[r2SCAN] Sn2CuS4 [Fd-3m, no. 227] (remark: metallic, and in good metals electrons carry most of the heat): B/G = 3.15, v_l = 4.69 km s⁻¹, speed of sound (transverse waves) = 2.22 km s⁻¹, average sound velocity = 2.49 km s⁻¹, Debye temperature = 268 K, minimum lattice thermal conductivity κ_min = 0.66 W/(m·K)
[r2SCAN] Zn2AgRh [P4/mmm, no. 123] (remark: metallic, and in good metals electrons carry most of the heat): B/G = 2.51, v_l = 4.84 km s⁻¹, speed of sound (transverse waves) = 2.47 km s⁻¹, average sound velocity = 2.77 km s⁻¹, Debye temperature = 340 K, minimum lattice thermal conductivity κ_min = 0.93 W/(m·K)
[r2SCAN] Ga7Co5Sc [Imm2, no. 44] (remark: metallic, and in good metals electrons carry most of the heat): B/G = 1.84, v_l = 5.47 km s⁻¹, speed of sound (transverse waves) = 3.07 km s⁻¹, average sound velocity = 3.42 km s⁻¹, Debye temperature = 426 K, minimum lattice thermal conductivity κ_min = 1.1 W/(m·K)
[r2SCAN] Cd4Pt2Sr [P42/mnm, no. 136] (remark: metallic, and in good metals electrons carry most of the heat): B/G = 3.38, v_l = 3.35 km s⁻¹, speed of sound (transverse waves) = 1.54 km s⁻¹, average sound velocity = 1.74 km s⁻¹, Debye temperature = 185 K, minimum lattice thermal conductivity κ_min = 0.46 W/(m·K)
[r2SCAN] Al4Ag4Y3 [Immm, no. 71] (remark: metallic, and in good metals electrons carry most of the heat): B/G = 1.80, v_l = 4.92 km s⁻¹, speed of sound (transverse waves) = 2.78 km s⁻¹, average sound velocity = 3.09 km s⁻¹, Debye temperature = 335 K, minimum lattice thermal conductivity κ_min = 0.77 W/(m·K)
[r2SCAN] BiSnBa4 [I41/amd, no. 141] (remark: metallic, and in good metals electrons carry most of the heat): B/G = 2.20, v_l = 2.70 km s⁻¹, speed of sound (transverse waves) = 1.44 km s⁻¹, average sound velocity = 1.60 km s⁻¹, Debye temperature = 130 K, minimum lattice thermal conductivity κ_min = 0.23 W/(m·K)
[r2SCAN] GaRuCrV [F-43m, no. 216] (remark: metallic, and in good metals electrons carry most of the heat): B/G = 1.88, v_l = 6.17 km s⁻¹, speed of sound (transverse waves) = 3.44 km s⁻¹, average sound velocity = 3.83 km s⁻¹, Debye temperature = 480 K, minimum lattice thermal conductivity κ_min = 1.3 W/(m·K)
[r2SCAN] Pd9V2Mg [P4/mmm, no. 123] (remark: metallic, and in good metals electrons carry most of the heat): B/G = 2.53, v_l = 5.02 km s⁻¹, speed of sound (transverse waves) = 2.55 km s⁻¹, average sound velocity = 2.86 km s⁻¹, Debye temperature = 347 K, minimum lattice thermal conductivity κ_min = 0.94 W/(m·K)
[r2SCAN+U] Mo3YBa4O12 [Immm, no. 71]: B/G = 1.77, v_l = 6.50 km s⁻¹, speed of sound (transverse waves) = 3.69 km s⁻¹, average sound velocity = 4.11 km s⁻¹, Debye temperature = 504 K, minimum lattice thermal conductivity κ_min = 1.3 W/(m·K)
[r2SCAN] RhMg11La [C2/m, no. 12] (remark: metallic, and in good metals electrons carry most of the heat): B/G = 1.82, v_l = 5.27 km s⁻¹, speed of sound (transverse waves) = 2.97 km s⁻¹, average sound velocity = 3.30 km s⁻¹, Debye temperature = 348 K, minimum lattice thermal conductivity κ_min = 0.78 W/(m·K)
[r2SCAN] InZnPtSc [F-43m, no. 216] (remark: metallic, and in good metals electrons carry most of the heat): B/G = 4.42, v_l = 3.99 km s⁻¹, speed of sound (transverse waves) = 1.66 km s⁻¹, average sound velocity = 1.88 km s⁻¹, Debye temperature = 215 K, minimum lattice thermal conductivity κ_min = 0.60 W/(m·K)
[r2SCAN] In2Ag5O6 [P-31m, no. 162] (remark: metallic, and in good metals electrons carry most of the heat): B/G = 6.18, v_l = 4.42 km s⁻¹, speed of sound (transverse waves) = 1.61 km s⁻¹, average sound velocity = 1.83 km s⁻¹, Debye temperature = 226 K, minimum lattice thermal conductivity κ_min = 0.73 W/(m·K)